DFT results

Q: What does r2SCAN+rVV10 with independent particles and HSE06's gap give for Cs3Sn2Br9 [P6_3mc]?
A: The independent-particle electronic dielectric constant is 4.06, the polarization anisotropy of the absorption onset is 0.00 eV, the theoretical maximum solar cell efficiency for a film 50 nm thick is 4.7 % and the absorption coefficient at 589 nm is 0.00 per μm.

Q: What does r2SCAN with independent particles and HSE06's gap give for Ba2MgMoN4 [P2_1]?
A: The independent-particle electronic dielectric constant is 5.43, the Abbe value is 15.1, the polarization anisotropy of the absorption onset is 0.13 eV and the absorption coefficient at 589 nm is 0.00 per μm.

Q: What does r2SCAN+rVV10 with independent particles and r2SCAN+rVV10's gap give for KNb2ReSe6 [P-6]?
A: The independent-particle electronic dielectric constant is 10.22 and the polarization anisotropy of the absorption onset is 1.16 eV.

Task: estimate the r2SCAN with independent particles and HSE06's gap result for TiSb2O5 [Pbcn].
Answer: independent-particle electronic dielectric constant 5.80, polarization anisotropy of the absorption onset 0.39 eV, theoretical maximum solar cell efficiency for a film 500 nm thick 20.1 % and absorption coefficient at 589 nm 1.77 per μm

Q: What does r2SCAN+rVV10 with independent particles and HSE06's gap give for MgAl2GeAs4 [I-4]?
A: The independent-particle electronic dielectric constant is 9.13, the polarization anisotropy of the absorption onset is 0.09 eV and the absorption coefficient at 589 nm is 6.45 per μm.

Task: estimate the r2SCAN with independent particles and G0W0's gap result for Ba2La3P3H4 [I4/mmm].
Answer: independent-particle electronic dielectric constant 10.13

Q: What does r2SCAN with independent particles and HSE06's gap give for K4ZrSe4 [P-43m]?
A: The independent-particle electronic dielectric constant is 4.05, the Abbe value is 11.3, the polarization anisotropy of the absorption onset is 0.00 eV and the absorption coefficient at 589 nm is 0.00 per μm.

Task: estimate the r2SCAN+rVV10 with independent particles and r2SCAN+rVV10's gap result for Sn3TeSe5 [P31m].
Answer: independent-particle electronic dielectric constant 11.57 and polarization anisotropy of the absorption onset 0.07 eV

Q: What does an independent-particle absorption spectrum (r2SCAN, shifted to HSE06's gap) give for NaCuO [Cmcm]?
A: The independent-particle electronic dielectric constant is 3.77, the long-wavelength birefringence in the independent-particle approximation is 0.484, the independent-particle refractive index in the long-wavelength limit is 1.94 and the calculated absorption onset offset E_onset − E_g is 0.19 eV.

Task: estimate the r2SCAN+rVV10 with independent particles and r2SCAN+rVV10's gap result for CdAl2SnSb4 [I-42m].
Answer: independent-particle electronic dielectric constant 13.18 and polarization anisotropy of the absorption onset 0.18 eV

Q: What does an independent-particle absorption spectrum (r2SCAN, shifted to HSE06's gap) give for Ti2Ir2ZnSn2 [P-4m2]?
A: The independent-particle electronic dielectric constant is 20.37, the long-wavelength birefringence in the independent-particle approximation is 0.124, the independent-particle refractive index in the long-wavelength limit is 4.51, the polarization anisotropy of the absorption onset is 0.09 eV and the calculated absorption onset offset E_onset − E_g is 0.87 eV.

Task: estimate the an independent-particle absorption spectrum (r2SCAN+D4, shifted to HSE06's gap) result for GaTeCl [Pnnm].
Answer: independent-particle electronic dielectric constant 5.77, long-wavelength birefringence in the independent-particle approximation 0.268, independent-particle refractive index in the long-wavelength limit 2.40, Abbe value 10.1 and calculated absorption onset offset E_onset − E_g 0.13 eV

Task: estimate the r2SCAN with independent particles and G0W0's gap result for BaSnH [P2_1/m] (gap: G0W0, wavelength: 1064, thickness: 500).
Answer: independent-particle electronic dielectric constant 12.09

In experiments on ZnO (P63mc), the electronic permittivity is 3.7 (wurtzite, 298 K).
Task: estimate the r2SCAN+rVV10 with independent particles and HSE06's gap result for ZnO.
Answer: independent-particle electronic dielectric constant 3.79, polarization anisotropy of the absorption onset 0.10 eV, theoretical maximum solar cell efficiency for a film 500 nm thick 11.1 % and absorption coefficient at 589 nm 0.00 per μm

Task: estimate the r2SCAN+rVV10 with independent particles and HSE06's gap result for KCdSb [P6_3/mmc].
Answer: independent-particle electronic dielectric constant 10.59, polarization anisotropy of the absorption onset 1.54 eV, theoretical maximum solar cell efficiency for a film 500 nm thick 26.4 % and absorption coefficient at 589 nm 11.88 per μm

Task: estimate the r2SCAN+rVV10 with independent particles and HSE06's gap result for Na4ZnPCl3 [P-3m1].
Answer: independent-particle electronic dielectric constant 4.02, polarization anisotropy of the absorption onset 1.17 eV, theoretical maximum solar cell efficiency for a film 500 nm thick 12.7 % and absorption coefficient at 589 nm 0.00 per μm